First-principles data

Ru₄EuLaSi₄ (P4/mmm, tetragonal), 151Eu Mössbauer spectrum by r²SCAN -> isomer shift against EuF3 (Eu) -6.4 mm/s, quadrupole coupling (Eu) -23.74 mm/s, field gradient Vzz (Eu) -18.9 ×10²¹ V/m², field gradient's asymmetry (Eu) 0.00
Eu₂MnB₂O₆ (C2/m, monoclinic), 151Eu Mössbauer spectrum by r²SCAN -> isomer shift against EuF3 (Eu) -13.4 mm/s, quadrupole coupling (Eu) 11.36 mm/s, field gradient Vzz (Eu) 9.04 ×10²¹ V/m², field gradient's asymmetry (Eu) 0.13
AgEu₂Te₄ (P4̄m2, tetragonal), 151Eu Mössbauer spectrum by r2SCAN+rVV10 -> isomer shift against EuF3 (Eu) -10.8 mm/s, quadrupole coupling (Eu) 6.25 mm/s, field gradient Vzz (Eu) 4.97 ×10²¹ V/m², field gradient's asymmetry (Eu) 0.39
EuPdSi (P213), 151Eu Mössbauer spectrum by r²SCAN -> isomer shift against EuF3 (Eu) -8.6 mm/s, quadrupole coupling (Eu) 0.15 mm/s, field gradient Vzz (Eu) 0.117 ×10²¹ V/m², field gradient's asymmetry (Eu) 0.00
EuPd3B (Pm-3m), 151Eu Mössbauer spectrum by r²SCAN -> isomer shift against EuF3 (Eu) -5.0 mm/s, quadrupole coupling (Eu) 0.00 mm/s
Pb₂MgEu (P4/mmm, tetragonal), 151Eu Mössbauer spectrum by r²SCAN -> isomer shift against EuF3 (Eu) -9.1 mm/s, quadrupole coupling (Eu) -2.29 mm/s, field gradient Vzz (Eu) -1.82 ×10²¹ V/m², field gradient's asymmetry (Eu) 0.00
InEuI₃ (Cmcm, orthorhombic), 151Eu Mössbauer spectrum by r2SCAN+rVV10 -> isomer shift against EuF3 (Eu) -13.3 mm/s, quadrupole coupling (Eu) 2.79 mm/s, field gradient Vzz (Eu) 2.22 ×10²¹ V/m², field gradient's asymmetry (Eu) 0.01
EuMnOsP2 (I-4m2), 151Eu Mössbauer spectrum by r²SCAN -> isomer shift against EuF3 (Eu) -10.2 mm/s, quadrupole coupling (Eu) -6.55 mm/s, field gradient Vzz (Eu) -5.21 ×10²¹ V/m², field gradient's asymmetry (Eu) 0.33
EuCs₃F₇ (Cm, monoclinic), 151Eu Mössbauer spectrum by r²SCAN -> isomer shift against EuF3 (Eu) 9.5 mm/s
Eu₂(C₂O₄)(HPO₃)₂·4H₂O (P1̄, triclinic), 151Eu Mössbauer spectrum by r²SCAN -> isomer shift against EuF3 (Eu) 1.4 mm/s
CaEu₂B₂O₆ (C2/m, monoclinic), 151Eu Mössbauer spectrum by r²SCAN -> isomer shift against EuF3 (Eu) -13.7 mm/s, quadrupole coupling (Eu) 9.85 mm/s, field gradient Vzz (Eu) 7.84 ×10²¹ V/m², field gradient's asymmetry (Eu) 0.13
Cu₂EuBaS₂F₂ (P4mm, tetragonal), 151Eu Mössbauer spectrum by r²SCAN -> isomer shift against EuF3 (Eu) -13.6 mm/s, quadrupole coupling (Eu) 2.52 mm/s, field gradient Vzz (Eu) 2.00 ×10²¹ V/m², field gradient's asymmetry (Eu) 0.00